Simulation summary

Hf3ZrNi4Ga2Sb2 (C2) (-1.2% uniaxial strain along [001]) was studied in HSE06, where its calculated minimum direct band gap equals 0.603 eV, its total energy per atom referenced to zero strain equals 1.948 meV/atom and its uniaxial normal stress (compression negative) equals -2.809 GPa.
CaMoS4 (No. 88) was studied in BLYP, where its calculated minimum direct band gap equals 0.687 eV.
AsSeBr (No. 186) was studied in DD-r2SCANH, where its calculated minimum direct band gap equals 1.872 eV.
Be2Zn5S7 (No. 160) ((0001) biaxial strain, ε = +3%) was studied in evGW0@r2SCAN, where its calculated minimum direct band gap equals 4.047 eV.
Within M06-2X, AlSiSb (No. 156) is found to have a calculated minimum direct band gap of 2.503 eV.
Within GW (G₀W₀@PBEsol), SrYF5 (P4/mmm) (on the lattice of SrLaF5) is found to have a calculated minimum direct band gap of 9.081 eV.
SrZrSe3 (Pnma) (+1% uniaxial strain along [001], other dimensions held) was studied in HSE12s, where its calculated minimum direct band gap equals 0.889 eV.
Within HSE06@PBE, a 2D sheet of SnGeS3 is found to have a calculated minimum direct band gap of 2.857 eV.
Within HSE06, B3Al5As3P5 (No. 160) is found to have a calculated minimum direct band gap of 1.366 eV.
TeSe3O (P1) (at 1 GPa) was studied in HSE06, where its calculated minimum direct band gap equals 1.966 eV.
Within HSE06, MgCd3Te4 (No. 121) ((110) biaxial strain, ε = -0.75%) is found to have a calculated minimum direct band gap of 1.931 eV, a hole eff. mass (directional harmonic avg.) of 0.278 m_e, a total energy per atom referenced to zero strain of 0.933 meV/atom and a direction-averaged in-plane stress σip (positive for tension) of -0.486 GPa.
Ga3AlSe3S (No. 156) ((0001) biaxial strain, ε = +0.75%) was studied in HSE06+D3, where its calculated minimum direct band gap equals 2.082 eV, its total energy per atom referenced to zero strain equals 0.813 meV/atom and its direction-averaged in-plane stress σip (positive for tension) equals 0.901 GPa.